First-principles data

| compound | symmetry | system | method | result |
|---|---|---|---|---|
| SrCaCo₂N₂ | P4/mmm | temperature: 300 | Boltzmann equation in r²SCAN | r2SCAN average phonon linewidth-to-frequency ratio at 300 K 1.3 %; proportion of κ_L due to wave-like phonon tunnelling at 300 K (Boltzmann equation, r2SCAN) 1.04 % |
| TaNbO₃F₃ | Cc | - | DFT-r2SCAN | net transport spin polarization along the majority-spin direction 0.00 %; ħω_p (minimum over directions) 2.07 eV; max. eigenvalue of the ω_p tensor 2.95 eV; ρ_0λ 34.0 10⁻¹⁶ Ω m²; ρλ figure of merit along the optimum axis 21.8 10⁻¹⁶ Ω m²; ρ × λ (worst-case axis) 49.1 10⁻¹⁶ Ω m² |
| sulvanite-type Cu₃VTe₄ | - | - | DFT-HSE06 | calculated VBM–CBM gap 1.15 eV |
| Ga₃BN₄ | Cm | - | a calculation of effective masses (r²SCAN on HSE06's structure, without spin-orbit coupling) | energy separation to the next band at the valence band maximum 0.23 eV |
| Sr₅La₂Bi₂MgAlO₉ | Cmmm | - | r²SCAN, from the optical spectrum | plasma frequency of the conduction electrons 3.43 eV |
| Rb₃Ag₂GaS₄ | P2₁/c | - | Slack's formula on r²SCAN+rVV10's elastic constants | Slack-model lattice thermal conductivity κ_L at 300 K 0.2 W/(m K) |
| Li₂Ti₃Pd₂AuIn₃(010) | Imm2 | - | DFT-r2SCAN | surface energy γ 1.41 J/m^2 |
| RaBa₂Cu₂O₅ | Cmcm | - | r²SCAN+U | calculated E_g^dir 1.50 eV; calculated band gap with SOC 1.49 eV |
| NbRe₅Te₈ | P1 | - | DFT-HSE06 | calculated VBM–CBM gap 1.01 eV |
| Hf₂NbC₃ | P-3m1 | - | DFT-r2SCAN | mean atomic volume 12.0 Å^3/atom |
| Ti₂TaMoC₄ | P2/m | - | isotropic Eliashberg theory in r²SCAN | T_c obtained from the isotropic Eliashberg equations with the r²SCAN functional 8.9 K |
| In₃AlAs₄ | P-43m | temperature: 300 | Boltzmann equation in r²SCAN+rVV10 | direction-averaged lattice thermal conductivity κ_L at 300 K from dispersion-corrected r2SCAN 16.8 W/(m K); smallest eigenvalue of the κ_L tensor at 300 K (r2SCAN-BTE) 16.81 W/(m K); r2SCAN Boltzmann-transport lattice thermal conductivity anisotropy (highest/lowest direction) at 300 K 1.00; ⟨Γ/ω⟩ (phonon BTE, r2SCAN, 300 K) 0.60 %; proportion of κ_L due to wave-like phonon tunnelling at 300 K (Boltzmann equation, r2SCAN) 1.00 % |